Task: estimate the PBEsol result for Ti substituting for Sc in Sc2Ir6B in Fm-3m (1 in 8).
Answer: density of states within about 0.4 eV of the Fermi level 0.429 states/eV per atom

Task: estimate the r2SCAN result for a neutral Ca vacancy in CaLaNi4In2 in Pmm2 (32-atom cell).
Answer: density of states within about 0.4 eV of the Fermi level 0.761 states/eV per atom

Q: What does PBEsol give for the Pt_Ti defect (12-fold site) in Ti₅Se₄ in I4/m, No. 87 (substitution level 1/15)?
A: The density of states within about 0.4 eV of the Fermi level is 0.730 states/eV per atom.

Task: estimate the r2SCAN result for Mn substituting for Ir in CaNb2Ir2 in I4/mmm (1 in 10).
Answer: density of states within about 0.4 eV of the Fermi level 0.483 states/eV per atom